First-principles data

Nb2Ta3C5 (R3m) was studied in PET-OMAD-S (machine-learned potential), where its lowest optical-branch frequency at the BZ center (negative for an imaginary mode) equals 62.71 cm^-1.

B2 RuAl (Pm-3m) (+1.2% [110] uniaxial strain) was studied in DFT (PBEsol), where its lowest optical-branch frequency at the BZ center (negative for an imaginary mode) equals 309.6 cm^-1.